First-principles data

crystal, symmetry, system, functional, average electron effective mass [m₀]
AlBN2, "P-4m2, #115", +2% biaxial strain parallel to (110), r2SCAN meta-GGA, 0.40